Simulation summary

AlN(10-10), starting from the clean surface, with 4.3 N per nm² each exchanged for 3 Br, 0.93 nm² cell
functional: r²SCAN+rVV10
remark: a rebuilt layer, which a real surface needn't reach; from a provisional projection
mean ICOHP for Br-Al pairs where the added Br binds to 1 Al: -6.86 eV
mean Br-Al bond order (ICOBI) for added Br bonded to 1 Al: 0.95

clean Al(111) surface after uptake of 1.2 Br atoms/nm², 0.83 nm² cell
functional: r²SCAN+rVV10
remark: from a provisional projection
mean ICOHP for Br-Al pairs where the added Br binds to 1 Al: -5.35 eV
mean Br-Al bond order (ICOBI) for added Br bonded to 1 Al: 0.72

Br adsorbed on clean NiAl(110), coverage 17.3 nm⁻², 0.92 nm² cell
functional: r²SCAN+rVV10
remark: a rebuilt layer, which a real surface needn't reach; from a provisional projection
mean ICOHP for Br-Al pairs where the added Br binds to 1 Al: -6.68 eV
mean Br-Al bond order (ICOBI) for added Br bonded to 1 Al: 0.94

surface obtained from clean α-Al2O3(0001) by exchanging 0.7 O/nm² for 2 Br apiece, 1.37 nm² cell
functional: r²SCAN+rVV10
remark: from a provisional projection
mean ICOHP for Br-Al pairs where the added Br binds to 1 Al: -7.23 eV
mean Br-Al bond order (ICOBI) for added Br bonded to 1 Al: 0.95